Computed values

We ran RPBE//rev-vdW-DF2 on SiCl2N(C(CH3)(NCH(CH3)2))(CH(CH3)2)* → iPr-amd* + SiCl2* on the Si-terminated CoSi2(111) surface (iPr-amd: N,N'-diisopropylacetamidinate) (remark: not checked against measurements) and found that its reaction energy with each species adsorbed separately is 0.11 eV.
We ran RPBE//rev-vdW-DF2 on the reaction MoO2Cl2* + H* → MoO2Cl* + HCl* on Mo/Si-terminated tetragonal MoSi2(110) (remark: this method puts whole depositions too far uphill) and found that its reaction energy with each species adsorbed separately is 1.02 eV.
When the decomposition of surface-bound HCOOH to surface-bound COOH and hydrogen adatom on Ir(111) is calculated with RPBE//rev-vdW-DF2 (remark: not checked against measurements), the reaction energy with each species adsorbed separately is -0.56 eV.
We ran HSE06-D3(BJ)//r2SCAN+rVV10 on the reaction O-H* + WCl5 → O-WCl4* + HCl at a full inhibitor layer of acetylacetone (enol) (bound by Hacac + OH* → C5H7O2* + H2O; 3.6 per nm²) on a-Al2O3 with an OH site density of 7.2 sites/nm² (1.11 nm² periodic slab model) (remark: not checked against measurements; a surface atom is drawn up, over an unknown barrier; one patch of a glass that a learned potential made; the slab has a lower form) and found that its adsorbed-product state energy with respect to the isolated reactants is -0.63 eV and its reaction energy between isolated reactants and isolated products is -0.35 eV.
When splitting of Mo(CO)4* into co-products Mo(CO)3* and CO* on the (110) face of molybdenum is calculated with optB88-vdW//rev-vdW-DF2 (remark: this method puts whole depositions too far uphill), the reaction energy with each species adsorbed separately is -0.33 eV.
When the reaction C2H4* → CH2CH* + H* on Al-terminated θ-CuAl2(001) is calculated with r2SCAN+rVV10//rev-vdW-DF2 (remark: not checked against measurements), the reaction energy with each species adsorbed separately is 0.23 eV.
When the elementary step CH2CN* → CH2* + CN* on Si-terminated IrSi(011) (b < a < c setting) is calculated with r2SCAN+rVV10//rev-vdW-DF2 (remark: not checked against measurements), the reaction energy with each species adsorbed separately is 0.50 eV.
When the reaction HexSH → C6H13S* + H* (by S-H scission, opening one of the surface's Si-O bonds; HexSH = hexanethiol) on a-SiO2 with an OH site density of 4.1 sites/nm² (1.45 nm² periodic slab model) is calculated with r2SCAN+rVV10 (remark: not checked against measurements; one patch of a glass that a learned potential made; the slab has a lower form), the adsorbed-product state energy with respect to the isolated reactants is -0.25 eV.